{"formula": "Ba2RhN2", "sg": "I4/mmm", "xc": "r2SCAN", "bulk over shear modulus": 2.80, "longitudinal sound speed [km/s]": 3.92, "transverse sound speed [km/s]": 1.93, "mean sound speed [km/s]": 2.17, "Debye temperature [K]": 229, "minimum lattice thermal conductivity [W/(m K)]": 0.54}
{"formula": "YPtZn", "sg": "P-62m", "xc": "r2SCAN", "resistivity times mean free path along worst axis [×10⁻¹⁶ Ω m²]": 20.3}